Simulation summary

We ran r²SCAN on the Ge-F pair (Ge_Ga–Fᵢ) in hexagonal GaN (charge 0, Cs symmetry, local vibrational mode: the 7th highest of 8 found about its light atoms, in a phonon gap) (remark: further local modes may be missing) and found that its fraction of the mode's kinetic energy localized on the defect's F atom is 0.65, its fraction of the mode's kinetic energy on an N atom 2.39 Å from the defect's F (larger fraction of 2 such atoms) is 0.07, its proportion of the vibrational mode's kinetic energy carried by an N neighbour 2.39 Å away from the F of the defect (lesser share of 2 such neighbours) is 0.06, its modal KE fraction (N neighbour, 2.30 Å from defect F) is 0.04, its modal KE fraction (N neighbour, 2.31 Å from defect F) is 0.03 and its tilt of the defect F atom's oscillation direction away from the c-axis is 88 °.